Computed values

a shorted parallel-plate capacitor made of (0001)-oriented WZ Zn0.67Mg0.33O and (111)-oriented, tantalum-terminated TaN electrodes (single-domain film of 8 cation layers, zigzag-chain ordering of the minority cation, NaCl-type TaN coherently strained to the film) was studied in r2SCAN+rVV10 (remark: not checked against measurements; an interface reacted; carriers spilled into the film in r2SCAN+rVV10, so barriers and fields reflect a pinned band edge, not the interface), where its out-of-plane polarization ratio P_mid-film/P_bulk equals 98 %. Within r2SCAN+rVV10, an MFM capacitor at V = 0 (film: Pca21 Hf0.5Zr0.5O2 (001), both electrodes: MoN (0001) with Mo termination) (tFE = 8 cation layers, ordered alloy, MoN (NiAs type) strained to match the FE, single domain, abrupt electrode/FE interfaces, P = 0 for cubic fluorite) (remark: not checked against measurements; the electrode is strained by up to 8.1%) is found to have an out-of-plane polarization ratio P_mid-film/P_bulk of 115 %. Within r2SCAN+rVV10, a shorted capacitor of polar (Pca21) Hf0.5Zr0.5O2 (001) between W(110) electrodes (8 cation planes thick, ordered alloy, bcc W strained to fit the film, abrupt single-domain model, polarization counted from cubic fluorite, with Ta in place of all the outermost cations and 1/2 O added for each outermost cation at its top interface, polarized toward the top interface) (remark: not checked against measurements) is found to have an out-of-plane polarization ratio P_mid-film/P_bulk of 96 %. a short-circuited Ta(110)/wurtzite AlN(0001)/Ta(110) capacitor (thickness 8 cation planes, bcc-Ta strained in plane to the ferroelectric, atomically sharp interfaces, monodomain) was studied in r2SCAN+rVV10 (remark: not checked against measurements), where its out-of-plane polarization ratio P_mid-film/P_bulk equals 101 %. Within r2SCAN+rVV10, a shorted capacitor of wurtzite GaN (0001) between Zr-ended ZrN(111) electrodes (8 cation planes thick, rock-salt ZrN strained to fit the film, abrupt single-domain model) (remark: not checked against measurements; carriers spilled into the film in r2SCAN+rVV10, so barriers and fields reflect a pinned band edge, not the interface) is found to have an out-of-plane polarization ratio P_mid-film/P_bulk of 103 %. Within r2SCAN+rVV10, a short-circuited IrAl/BaTiO3/IrAl (001) heterostructure with Ir-terminated IrAl and with BaTiO3 in the tetragonal P4mm phase (16 cation planes thick, ending in TiO2 below and BaO above, CsCl-type IrAl strained to fit the film, abrupt single-domain model, polarized toward the top interface) (remark: not checked against measurements; the electrode is strained by up to 6.2%) is found to have an out-of-plane polarization ratio P_mid-film/P_bulk of 110 %. Within r2SCAN+rVV10, a SrRuO3/t-PbTiO3 (P4mm)/SrRuO3 (001) junction with RuO2-terminated electrodes at zero bias (short circuit) (25 cation layers, PbO-terminated, cubic perovskite SrRuO3 strained to match the film, abrupt interfaces, single domain) (remark: not checked against measurements; carriers spilled into the film in r2SCAN+rVV10, so barriers and fields reflect a pinned band edge, not the interface) is found to have an out-of-plane polarization ratio P_mid-film/P_bulk of 85 %. Within r2SCAN+rVV10, ferroelectric t-PbTiO3(001) (P4mm) between (001)-oriented iridium plates with no voltage across them (17 cation planes thick, ending in TiO2, fcc Ir strained to fit the film, abrupt single-domain model) (remark: not checked against measurements; carriers spilled into the film in r2SCAN+rVV10, so barriers and fields reflect a pinned band edge, not the interface) is found to have an out-of-plane polarization ratio P_mid-film/P_bulk of 84 %.